First-principles data

Within r²SCAN, a neutral cobalt-on-zinc antisite defect in cubic CoRhTiZn in No. 216 (32-atom supercell, elemental reference states) is found to have an E_f of 1.02 eV. Within rVV10, a neutral Cu interstitial in WOI3 in P42/mnm (40-atom cell, from the pure elements) (remark: doubtful: the cells may be in different spin or electronic states, so their differences needn't come from the stated change) is found to have an E_f of 0.05 eV. Within PBEsol, a neutral native magnesium interstitial in tetragonal Ir₄MgSb₃Sr₂ in No. 115 (30-atom supercell, elemental reference states) is found to have an E_f of 2.24 eV. Within rev-vdW-DF2, a neutral In-on-Ta antisite in Ta3In in Pm-3n (32-atom cell, Ta-rich) (remark: doubtful: it includes the strain energy of another functional's geometry) is found to have an E_f of -0.43 eV. A neutral missing fluorine atom (next to 2 Mg) in AlF₇MgNa₂ weberite (44-atom supercell, elemental reference states) was studied in r²SCAN, where its E_f equals 7.03 eV. Within BEEF-vdW, a neutral gallium-on-indium antisite defect (site 2 of 2) in rhombohedral GaInSb₂ in No. 160 (32-atom supercell, elemental reference states) (remark: doubtful: it includes the strain energy of another functional's geometry) is found to have an E_f of -0.36 eV. Neutral nitrogen in an interstitial position in tetragonal Pd₂Si₂Zr in No. 139 (25-atom supercell, elemental reference states) was studied in r²SCAN, where its E_f equals 0.47 eV. A neutral Mg vacancy (6-fold site) in Ca3Mg7Zn2 in C2/m (36-atom cell, from the pure elements) was studied in MACE-MPA-0 (machine-learned potential), where its E_f equals 0.96 eV. A neutral missing silver atom (next to 5 Ag, 2 Sc and 3 Y) in orthorhombic Ag₄ScY in No. 65 (36-atom supercell, elemental reference states) was studied in PET-OMAD-S (machine-learned potential), where its E_f equals 1.24 eV. Within PBEsol, a neutral missing oxygen atom (5-fold site) in orthorhombic O₃SrTc in No. 74 (30-atom supercell, elemental reference states) is found to have an E_f of 3.87 eV. A neutral missing scandium atom in rhombohedral AlN₇Sc₆ in No. 148 (28-atom supercell, elemental reference states) was studied in PBEsol, where its E_f equals 9.46 eV. Within HSE06, a neutral phosphorus-on-arsenic antisite defect (site 3 of 3) in trigonal Al₆As₃P₂Sb in No. 156 (48-atom supercell, elemental reference states) (remark: doubtful: it includes the strain energy of another functional's geometry) is found to have an E_f of -0.16 eV. Within r²SCAN+rVV10, a neutral Y-on-Nb antisite in YNbAsO in P4/nmm (32-atom cell, from the pure elements) (remark: doubtful) is found to have an E_f of 0.67 eV. A neutral lanthanum-on-aluminum antisite defect (next to 12 Al, 1 La and 1 Rh) in triclinic Al₁₁LaRh in No. 2 (26-atom supercell, elemental reference states) was studied in PBEsol, where its E_f equals 0.37 eV. Within r²SCAN, a neutral missing sulfur atom (site 6 of 6) in rhombohedral S₆TeZn₇ in No. 160 (42-atom supercell, elemental reference states) is found to have an E_f of 3.90 eV. Within AM05, a neutral missing lanthanum atom (12-fold site) in monoclinic Ga₂La₂Ni₃ in No. 11 (28-atom supercell, elemental reference states) (remark: doubtful: it includes the strain energy of another functional's geometry) is found to have an E_f of 3.26 eV. A neutral native boron interstitial in hexagonal B₆HfSc₂ in No. 191 (27-atom supercell, elemental reference states) was studied in rMS-RPBEl (remark: doubtful: it includes the strain energy of another functional's geometry), where its E_f equals 4.34 eV. Within r²SCAN, a neutral missing oxygen atom in trigonal O₆PtSrW in No. 149 (27-atom supercell, elemental reference states) is found to have an E_f of 2.36 eV. A neutral missing silver atom in rhombohedral Ag₆Al in No. 148 (28-atom supercell, Al-rich conditions) was studied in LAK (remark: doubtful: it includes the strain energy of another functional's geometry), where its E_f equals 0.27 eV. Within r²SCAN, a neutral B interstitial in NbMnAu2 in P4/mmm (32-atom cell, from the pure elements) (remark: doubtful: it includes the strain energy of another functional's geometry) is found to have an E_f of 1.93 eV. Neutral krypton in an interstitial position in orthorhombic As₄K₇Ta in No. 31 (24-atom supercell, elemental reference states) was studied in PET-OMat-S (machine-learned potential), where its E_f equals 0.78 eV. A neutral aluminum-on-nickel antisite defect in monoclinic Al₉Ni₂ in No. 14 (44-atom supercell, Al-rich conditions) was studied in PBEsol, where its E_f equals 1.21 eV. Within optB88-vdW, a neutral yttrium-on-silver antisite defect in tetragonal AgAuPdY in No. 119 (32-atom supercell, elemental reference states) (remark: doubtful: it includes the strain energy of another functional's geometry) is found to have an E_f of 0.50 eV. Within OFR2, a neutral missing magnesium atom (site 2 of 5) in trigonal Mg₅O₈Zn₃ in No. 156 (48-atom supercell, elemental reference states) (remark: doubtful: it includes the strain energy of another functional's geometry) is found to have an E_f of 8.03 eV.